First-principles data

Pt7 Rh2 in P-31m, No. 162 was studied in vdW-DF, where its DOS within ~0.4 eV of E<sub>F</sub> equals 1.599 states/eV per atom.